Computed values

compound	space group	theory	remark	calculated energy gap [eV]
La5Si3O	#193	r²SCAN	-	0.00
C14H14N2O5	#2	HSE	-	3.38
CrTi3Se8	#166	HSE	-	0.00
DyTmO2(OH)2	#6	HSE	4f levels left out	5.70